Calculated properties

[r2SCAN meta-GGA] ThCr2Si2-type As2BaPd2 in I4/mmm, (1 0 0) facet, 4.5 Å film: work function Φ = 3.39 eV
[PBE+D3(BJ)] rhombohedral BiSbTe3 in R3m (remark: doubtful: the gap is so narrow that the bands may be crossed or inverted): calculated direct band gap = 0.102 eV
[GGA-PBE] tetragonal Hg2Mg in I4/mmm, neutral vacancy on the mercury sublattice, 27-atom cell: mean radial shift ⟨Δr⟩ of the defect's first neighbours (negative if inward) = -0.090 Å, maximum change in position of a host atom = 0.590 Å
[GGA-PBEsol] rhombohedral CSTa2 in R-3m, (11-20) facet, 14.6 Å film: D(E) averaged from about 0.2 eV below to about 0.2 eV above E_F = 0.432 states/eV per atom
[GGA-PBEsol] HfSeTe, neutral vacancy on the selenium sublattice in a sheet, 36-atom cell, from the pure elements: defect formation energy = 3.39 eV
[GGA-PBE] InW3 in Fm-3m: D(E) averaged from about 0.4 eV below to about 0.4 eV above E_F = 0.822 states/eV per atom, Hill-averaged shear modulus G_H = 50.55 GPa, Young's modulus (Voigt–Reuss–Hill average) = 141.4 GPa, maximum zone-centre vibrational frequency of the computational cell = 196.9 cm-1, free-carrier plasma energy averaged over all directions = 4.551 eV, orientation-averaged ρλ product = 10.71 10⁻¹⁶ Ω m²
[HSE03] In3P2As in I-4m2, (100) surface, 6.4 Å film: calculated VBM–CBM gap = 1.02 eV
[r2SCAN meta-GGA] rhombohedral N2NaTa in R-3m, (11-20) facet, 7.8 Å film: mean nearest-neighbour (NN) spacing = 2.117 Å, film thickness t from the outermost nuclear positions = 6.617 Å, shortest interatomic distance = 1.942 Å
[r2SCAN meta-GGA] monoclinic HfO8Si2Zr in Pm, neutral oxygen self-interstitial, 24-atom cell: calculated width of the largest electronic gap close to E_F = 4.457 eV, calculated energy of the lowest unoccupied state relative to the highest occupied state = 4.457 eV
[GGA-PBEsol] monoclinic O8Ti3Zr in P2/m, neutral vacancy on the oxygen sublattice (site 2 of 4), 48-atom cell, from the pure elements: defect formation energy = 4.72 eV
[r2SCAN meta-GGA] orthorhombic Cd4SeTe3 in Pmm2, antimony substituting for selenium, 1 in 4: unit cell dimension a = 4.585 Å, cell parameter along the b axis = 9.154 Å, c-axis length = 6.461 Å, doped-site bond distance d_avg, averaged over the 4 nearest neighbours = 2.763 Å, change in cell volume per atom = 0.990 %
[HSE06 hybrid DFT] trigonal strontium digermanide, (11-20) facet, 4.1 Å film: calculated VBM–CBM gap = 0.34 eV
[r2SCAN meta-GGA] CsCl-type CuY, (1 1 0) facet, 14.5 Å film: surface energy γ = 1.19 J/m²
[GGA-PBE] MgCd3Zn4Se8 in P3m1: harmonic average of the effective mass of holes over crystal directions = 0.255 m₀, alloy formation enthalpy from the P3m1 parent compounds CdZnSe2 and MgZnSe2 = 0.132 meV per atom
[HSE06@PBE] zinc blende gallium monoarsenide, (1 1 0) facet, 18.3 Å film: calculated VBM–CBM gap = 1.20 eV [experiment: bulk GaAs (cubic, F-43m): band gap 1.42 eV (direct)]
[GGA-PBEsol] Be3La2As2P2 in Amm2 (remark: doubtful: it includes the strain energy of another functional's geometry): formation enthalpy = -0.53 eV atom⁻¹